Computed values

Dissolved Os in MoN in Pnma (rich limits set by the pure elements or spontaneous vacancies, ignoring other compounds) was studied in PBEsol on r²SCAN geometries (remark: the same calculation in r2SCAN missed its lab check; the perfect host can distort, which makes this less sure; this route is in doubt), where its equilibrium activation energy of diffusion by Mo vacancies, from its most stable site (Mo-rich) equals 4.00 eV and its equilibrium activation energy of diffusion by Mo vacancies, from its most stable site (N-rich) equals 2.93 eV.